Simulation summary

Ge3SiC (Cm, No. 8) / DFT (PBEsol) / E_form 0.35 eV/atom
Li2PdI6 (P-31m, No. 162), sheet, 1 ML / PET-OMAD-S+D3(BJ) (machine-learned potential) / E_form -0.84 eV/atom
Rb3ErP2O8 (P-3m1, No. 164) / DFT (r2SCAN) / E_form -2.87 eV/atom
alpha-zinc phosphide / DFT (r2SCAN) / E_form -0.27 eV/atom; vs observed: formation enthalpy = -159.1 kJ/mol (298 K)
AgHg2TlS4 (I-42m, No. 121) / DFT-LDA (remark: doubtful: it includes the strain energy of another functional's geometry) / E_form -0.24 eV/atom
SiGeO4 (Cmmm, No. 65) / SevenNet-l3i5 (machine-learned potential) / E_form -2.10 eV/atom
MnCo2 (Cmcm, No. 63) / DFT-LDA (remark: doubtful: it includes the strain energy of another functional's geometry) / E_form -0.08 eV/atom
lithium indium selenide (R-3m, No. 166) / rev-vdW-DF2 (remark: doubtful: it includes the strain energy of another functional's geometry) / E_form -0.82 eV/atom
Ga2SiTe (I-42d, No. 122) / PET-OMAD-S (machine-learned potential) / E_form -0.12 eV/atom
BaPdZnSb2 (P4/nmm, No. 129) / PET-MAD-S 1.6 (machine-learned potential) / E_form -0.78 eV/atom
FeRu2Co5Ni2 (Cm, No. 8) / DFT (r2SCAN) (remark: doubtful: it includes the strain energy of another functional's geometry) / E_form 0.13 eV/atom
Ag6GeSO8 (I41/amd, No. 141) / AM05 (remark: doubtful: it includes the strain energy of another functional's geometry) / E_form -0.67 eV/atom
Ga2In2B2AsSb5 (Pmm2, No. 25) / DFT (PBEsol) / E_form 0.14 eV/atom
IrCo2Ni (P-6m2) / DFT (PBEsol) / E_form 0.08 eV/atom
K2Li4LuScSb4 (C2/m, No. 12) / PET-OMat-S (machine-learned potential) / E_form -0.70 eV/atom
Ag10AlCd (C2/m, No. 12) / DFT (PBEsol) / E_form -0.05 eV/atom